DFT results

InAl7N8 (space group Cm), Au on Al's site, an ordered alloy, on the 4b site with 4 N neighbours at a mean 1.90 Å
functional: DD-RSH-CAM
remark: spin-orbit coupling matters here, and is left out; less sure for a partly filled d or f shell
(1-/2-) level relative to the valence band maximum: 3.14 eV
(1-/2-) level's depth below the conduction band minimum: 2.09 eV

Al-doped monoclinic HfO2 (P21/c) with Al on 12.5% of cation sites and charge-compensating vacancies on 3.12% of O sites, film constrained in plane to the (111) net of the polar phase, biaxially strained by -2%, own lowest-energy orientation, alloy modeled by one Hf28Al4O62 SQS
functional: r2SCAN
remark: not checked against measurements
calculated E_gap (counting any defect levels): 4.3 eV

aqueous oxidation of the Ge-Ge bond of GeH(SiH3)2-GeH3 (a cluster model of SiGe) by HO2⁻, with 3 extra explicit solvent waters and 1 molar etchant, an alternative (concerted oxidation) to the lowest-lying pathway found
functional: LC-ωPBE-D3(BJ)/SMD//B3LYP-D4
remark: this method missed its lab check; ωB97M-V's barriers for Ge and SiGe are far above those from measured etch rates
Gibbs free energy of activation ΔG‡ at 25 °C for the greatest climb from the reactants or any previously reached minimum: 148.2 kJ mol⁻¹

monoclinic (P21/c) Hf0.5Zr0.5O2 with S on 6.25% of the anion sites, zero pressure, one Hf16Zr16O60S4 SQS
functional: LDA
remark: not checked against measurements
minimum pseudocubic lattice parameter: 5.114 Å
pseudocubic lattice parameter bpc, with apc ≤ bpc ≤ cpc: 5.164 Å
longest pseudocubic lattice constant: 5.251 Å

otherwise Cl-covered Si(001)-2×1, reaction BH3(g) → BH2* + H* (dissociative adsorption) at the two atoms of one dimer (bare Si and bare Si), 2.36 nm² cell
functional: RPBE//r²SCAN+rVV10
remark: not checked against measurements
E(product) − E(separated reactants): -1.72 eV

clean (110) facet of W, reaction [CH3S]* + Hf(NMe2)4 → NMe2* + [CH3S]Hf(NMe2)3 (Hf(NMe2)4 = tetrakis(dimethylamido)hafnium) at a full inhibitor layer of methanethiol (bound by MeSH → CH3S* + ½ H2; 8.1 per nm²), less one molecule per cell,, 10 Pa gas pressure, 1.48 nm² cell
functional: transition-state theory on r²SCAN+rVV10
remark: not checked against measurements; an inhibitor lifts off the surface, over an unknown barrier; from a constrained structure, not a true saddle; the reference layer relaxed to a lower form; with estimated vibrations
log10 of the prefactor of the reaction from the adsorbed state in s⁻¹ at 250 °C: 8.5
log10 k_fwd (k_fwd in s⁻¹, adsorbed reactant) at 250 °C: -23.4

tetragonal LaNi2Si2 (space group I4/mmm), r²SCAN geometry
functional: r²SCAN + spin-orbit coupling + Boltzmann transport with a constant mean free path
remark: the same calculation in r2SCAN missed its lab check
single-band carrier concentration at 295 K from the absolute value of the mean RH: 10.2 ×10²² cm⁻³
carrier Hall mobility normalised to a mean free path of 1 nm at 295 K: 0.531 cm2/V·s

Sn(NMe2)4 adsorbed on Ir(111), with a quarter layer of O in fcc hollows (2×2), molecular adsorbate, areal density 0.98 nm⁻²
functional: r²SCAN+rVV10
remark: partly dissociated, with a bond stretched by over 18%
closest bonding distance of adsorbate Sn to surface Ir: 2.67 Å
closest bonding distance of adsorbate Sn to surface O: 2.40 Å
closest bonding distance of adsorbate N to surface Ir: 2.15 Å
largest Sn-N bond length change, adsorbed minus free molecule: 0.433 Å
largest C-N bond length change, adsorbed minus free molecule: 0.023 Å
largest C-H bond length change, adsorbed minus free molecule: -0.017 Å

Rb–Nb pair (neutral atoms, isolated), lowest-lying state found, unrestricted orbitals
functional: scalar-relativistic r²SCAN
number of spin-up minus spin-down electrons with the atoms 0.7 Å apart: 2
number of spin-up minus spin-down electrons with the atoms 0.8 Å apart: 2
number of spin-up minus spin-down electrons with the atoms 0.9 Å apart: 2
number of spin-up minus spin-down electrons with the atoms 1 Å apart: 2
number of spin-up minus spin-down electrons with the atoms 1.1 Å apart: 0.00
number of spin-up minus spin-down electrons with the atoms 1.2 Å apart: 0.00

non-crystalline SiO2 with 4.1 surface OH groups per square nanometer, reaction [C4H10O2Si]H* + Hf(NMe2)4 → [C4H10O2Si]Hf(NMe2)3* + HNMe2 (Hf(NMe2)4 = tetrakis(dimethylamido)hafnium) at a full inhibitor layer of butyltrihydroxysilane (bound by Si(nBu)(OH)3 + H* → SiC4H11O2* + H2O; 2.8 per nm²), supercell area of 1.45 nm²
functional: rev-vdW-DF2//r²SCAN+rVV10
remark: not checked against measurements; one patch of a glass that a learned potential made; the slab has a lower form
reaction energy to the adsorbed products, relative to the separated reactants: -1.70 eV
overall energy change of reaction from isolated reactants to isolated products: -1.14 eV

electron-impact dissociative attachment of TaOBr2 gas forming TaOBr and Br⁻
functional: ωB97M-V//ωB97X-D3(BJ)
remark: not checked against measurements; a ground state's spin is unsure
thermodynamic threshold (T = 0 K): 1.30 eV

stack of HfO2/SiO2 on Si0.75Ge0.25(001) strained to Si, interface 1, the upper (001) face of Si0.75Ge0.25 against SiO2
functional: HISS
remark: one small model of the interface; the alloy is an ordered stand-in; the same calculation in HSE06 missed its lab check
VBO (VBM of Si0.75Ge0.25 minus VBM of amorphous SiO2): 4.73 eV
CB offset for electrons in Si0.75Ge0.25 at the barrier of amorphous SiO2, EC(a-SiO2) − EC(Si0.75Ge0.25): 2.64 eV